## BaYBSe$_{4}$ (P2$_{1}$/m, No. 11), lanthanum-on-barium substitution (La$_{\mathrm{Ba}}$), 1/8 substitution
r2SCAN+D3(BJ)-ATM+SOC results
remark: doubtful: it includes the strain energy of another functional's geometry
substitution energy E$_{sub}$: 1.33 eV

## Ti$_{2}$Sn (P6$_{3}$/mmc, No. 194), aluminum-on-tin substitution (Al$_{\mathrm{Sn}}$), 1/12 substitution
PBEsol results
remark: doubtful
substitution energy E$_{sub}$: 0.23 eV

## ZrNi$_{2}$In$_{5}$ (C2/m, No. 12), cobalt-on-nickel substitution (Co$_{\mathrm{Ni}}$), 1/8 substitution
LDA results
remark: doubtful: it includes the strain energy of another functional's geometry
substitution energy E$_{sub}$: 0.48 eV

## Rh$_{2}$InSi (P4/mmm, No. 123), silver-on-indium substitution (Ag$_{\mathrm{In}}$), 1/8 substitution
PET-OMat-S (machine-learned potential) results
substitution energy E$_{sub}$: -0.25 eV